With DFT-r2SCAN, we obtain for cubic GaFeMn$_{6}$N$_{2}$ (space group No. 225) a B$_{0}$ of 136 GPa.
With DFT-r2SCAN, we obtain for cubic Zn$_{3}$Nb$_{3}$N (space group No. 227) a B$_{0}$ of 185 GPa.
With DFT-r2SCAN, we obtain for cubic Ti$_{2}$Sc$_{2}$O$_{7}$ (space group No. 227) a B$_{0}$ of 211 GPa.
Calculations on TeF6 (space group R-3) with diffusion Monte Carlo on cohesion (with LDA's fixed nodes, against r²SCAN+rVV10) yield a DMC correction to the cohesive energy of -0.32 eV per atom.
Calculations on tetragonal PdSe (100) (space group No. 135) with DFT-r2SCAN yield an E$_{surf}$ of 0.70 J m-2.
With DFT-r2SCAN, we obtain for rhombohedral Fe$_{2}$Mn$_{3}$ (space group No. 166) a B$_{0}$ of 100 GPa.
With PBEsol+DMFT at 600 K with a fixed double counting, paramagnetic, we obtain for D03 GaFe$_{3}$ (space group No. 225) (double counting: fixed, bands: pbesol, kelvin: 600) a calculated paramagnetic-phase band gap from dynamical mean-field theory of 0.0 eV, a largest dynamically screened local magnetic moment along a single axis in the paramagnetic phase (DMFT) of 2.26 Bohr magnetons and a largest equal-time local moment along one axis in DMFT of 2.57 Bohr magnetons.
Calculations on orthorhombic Ti$_{3}$GeO$_{8}$ (011) (space group No. 21) with DFT-r2SCAN yield an E$_{surf}$ of 0.99 J m-2.